Calculated properties

formula; symmetry; case; functional; result
CeZr2Mo6; No. 164; -; DFT (PBE); net magnetic moment 0.00 μB per atom
BaRu2P2; No. 139; -; DFT (PBE); formation energy -0.96 eV per atom
Ti5(CN2)N5; No. 47; temperature: 1600; PET-OMat; mean linear thermal expansion from 300 K to 1600 K in dynamics under a universal potential 10.9 10⁻⁶/K
Ta2Si (ditantalum silicide); No. 140; (1 1 2) face; r²SCAN+rVV10; work function 4.16 eV